DFT results

According to hybrid DFT (HSE06), the Si-Lu pair (Si_{Hf}–Lu_{Hf}) in baddeleyite-type HfO₂ (charge 0, spin 1/2, about C1 symmetry, nucleus: Hf with 7 O at 2.05 to 2.23 Å, 2.16 Å from the atom with the most spin) (remark: a lower, rearranged state exists; the isotropic part lacks core polarization) has an A_iso(¹⁷⁷Hf) of -9.29 MHz and a ¹⁷⁷Hf dipolar HFC A_dip (A∥ = A_iso + 2A_dip) of -0.46 MHz.

According to PBEsol on HSE06 geometries, the H-B pair (Hᵢ–B_{N}) in hexagonal BN (at the measured lattice, charge 0, spin 1/2, about Cs symmetry, nucleus: B with 1 H at 1.38 Å, 2 N at 1.43 Å and 1 B at 1.69 Å, 1.69 Å from the atom with the most spin) has an isotropic ¹¹B hyperfine coupling constant of 103 MHz, an A_dip(¹¹B) (A∥ = A_iso + 2A_dip) of 17.8 MHz, a CQ(¹¹B) of 2.71 MHz and an atomic spin population (Voronoi partitioning) of 0.201 electrons.

At the transition-state theory on r²SCAN+rVV10 with RPBE's prefactor level, the In monomer at an A step (square microfacet) on Co(0001) (remark: this method missed its lab check on barriers; only a scale, as the barrier is under 3 kT) shows a terrace hopping rate per path at 25 °C of 8.3e+10 s⁻¹, a terrace hopping rate per path at 100 °C of 1.2e+11 s⁻¹, a terrace hopping rate per path at 250 °C of 1.8e+11 s⁻¹ and a terrace hopping rate per path at 400 °C of 2.3e+11 s⁻¹.

According to LAK on r²SCAN geometries, an O atom (bonded to 2 Ga and 2 Zn; 3.31 Å from the defect) at interstitial H (charge +1; as a hydroxyl; nearest metals Zn at 2.3 Å, Ga at 2.6 Å, Ga at 2.6 Å, Zn at 2.6 Å and Zn at 2.7 Å) in amorphous Ga-Zn oxide (Ga:Zn = 1:1) (remark: such values missed their lab check; a learned potential made the glass) has a ¹⁷O quadrupole coupling constant (C_Q) of -1.90 MHz.

According to TASK on r²SCAN geometries, the F-43m AlSb host with silicon incorporated at 1.56% of the antimony lattice positions (2.7×10²⁰ cm⁻³) (neutral dopants in a periodic supercell, lattice constants fixed at the undoped r2SCAN+rVV10 values, without SOC) (remark: not checked against measurements) has a height of the L valley above the bottom of the conduction band in the pure host of 0.373 eV, a dopant-induced change in the L-valley offset from the conduction band edge of -0.001 eV, an energy separation of the Γ valley from the lowest conduction band minimum in the undoped crystal of 0.956 eV and a shift of the Γ-point conduction band valley relative to EC after doping of 0.003 eV.

According to r²SCAN+rVV10, a hexagonal wurtzite Al₀.₆₇Sc₀.₃₃N(0001) slab between the Ti-terminated (111) surfaces of two TiN electrodes shorted together (8 cation layers, zigzag-chain ordered alloy, rock-salt TiN lattice-matched to the film, abrupt monodomain, interfacial electrode metal plane at the top interface substituted by Nb, polarization directed away from the top interface) (remark: not checked against measurements; the electrode is strained by up to 5.6%) has a fraction of the bulk out-of-plane polarization retained at the center of the film of 105 %.

At the r²SCAN+rVV10 level, O2 adsorbed on bare monoclinic ZrO2(001) (coverage 0.93 per nm², intact) (remark: the surface is metastable, as it has a lower form) shows a shortest O(adsorbate)-Zr(surface) bond length of 2.63 angstrom and a largest adsorption-induced change in O-O bond length of -0.001 angstrom.

According to LC-ωPBE-D3(BJ)/SMD//B3LYP-D4, Si(GeH₃)₃–OH + H2O (aqueous Si–O cleavage, SiGe cluster model) (associative mechanism, in pure water, 3 extra water molecules treated explicitly) (remark: this method missed its lab check; in ωB97M-V/SMD it lies below a neighboring minimum, so is no barrier from that side; the vibrations don't confirm a saddle) has a G(TS1) − G(separated reactants) for Si–O bond formation with H transfer at 25 °C of 90.0 kJ mol⁻¹.